First-principles data

VCr₂C₂ (Cmc2₁) was studied in DFT (r2SCAN), where its mean distance from V to its 4 nearest neighbours equals 2.112 Å.